First-principles data

Task: estimate the rev-vdW-DF2 result for the band of the bend of NH bonded to two Si (mixed with the antisymmetric Si-N stretch of NH bonded to two Si; the higher in wavenumber of 2 such; 2 modes per cell) at the reacting site after the step N-H* + HfCl4 → N-HfCl3* + HCl on β-Si3N4(0001) surface terminated with 6.0 NH2 and 6.0 NH per nm² (1.5 nm² cell) (remark: such values missed their lab check in r2SCAN+rVV10; the product may have lower forms).
Answer: intensity-weighted mean harmonic frequency 1134 cm^-1

Q: What does PBEsol at r2SCAN's lattice give for B on Al's site next to Zr on Al's site in wurtzite AlN (space group P63mc) (charge +1, C1 symmetry, local vibrational mode: the 3rd highest of 3 found about its light atoms, mostly of atoms other than the defect's B, in a phonon gap) (remark: its lab check passed, but had no case like this; the structure may be metastable in r2SCAN; the defect has a further local mode, which wasn't calculated)?
A: The wave number within the harmonic approximation is 584 cm^-1.

Q: What does r2SCAN+rVV10 give for the band of the symmetric Mo-C stretch of CH2 bonded to C and two Mo (mixed with the skeletal bend at CH2 bonded to C and three Mo; one mode per cell) at the reacting site after the step Et* → CH2=CH2* + H* (earlier: Et is adsorbed alone) on clean (110) surface of molybdenum (1.1 nm² cell) (remark: such values missed their lab check in r2SCAN+rVV10; the product may have lower forms)?
A: The wave number (harmonic) is 488 cm^-1 and the harmonic wavenumber after deuteration (H → D) is 443 cm^-1.

Q: What does r²SCAN give for an O_i-Cl_C pair in 4H-silicon carbide (space group P6_3mc, hexagonal) (4H polytype, charge +1, Cs symmetry, local vibrational mode: the only one, an asymmetric Si-O-Si stretch) (remark: the structure may be metastable in r2SCAN; may depend on the cell's size and k-points)?
A: The wave number within the harmonic approximation is 1087 cm^-1 and the ω_harm (¹⁶O→¹⁸O at defect O) is 1045 cm^-1.

Q: What does GGA-PBEsol give for the band of the O-H stretch of OH bonded to three Y (2 modes per cell) at the reacting site before the step O-H* + MoO2Cl2 → O-MoO2Cl* + HCl on hydroxylated (111) surface of bixbyite Y2O3 with a bridging OH density of 3.1 nm⁻² (1.9 nm² cell) (remark: such values missed their lab check in r2SCAN+rVV10)?
A: The intensity-weighted mean harmonic frequency is 3719 cm^-1.

Q: What does GGA-PBEsol give for the band of the O-H stretch of weakly hydrogen-bonded OH bonded to two Ir (one mode per cell) at the reacting site after the step RuCp2 → C10H9Ru* + H* (RuCp2 dissociates at a C-H bond of a ring) on Ir(111), with a quarter layer of O in fcc hollows (2×2) (1.0 nm² cell) (remark: such values missed their lab check in r2SCAN+rVV10; the product may have lower forms)?
A: The wave number (harmonic) is 2943 cm^-1.

Q: What does GGA-PBEsol give for the band of the symmetric Si-O stretch of O bonded to two Si (mixed with the symmetric Si-O stretch of O bonded to C and Si; skeletal bend at Si bonded to four O; one mode per cell) at the reacting site after the step O-H* + Si(nPr)(OMe)3 → O-Si(OMe)3* + C3H8 on low-cristobalite SiO2(101) (single-silanol coverage: 4.9 nm⁻²) (1.6 nm² cell) (remark: such values missed their lab check in r2SCAN+rVV10; the product may have lower forms)?
A: The wave number (harmonic) is 768 cm^-1.

Task: estimate the PBEsol at r2SCAN's lattice result for a V_Zn-Al_Zn pair in sphalerite zinc telluride (charge -1, Cs symmetry, local vibrational mode: the 2nd highest of 3).
Answer: harmonic wavenumber for a supercell of 64 lattice sites with single-k-point sampling 282 cm^-1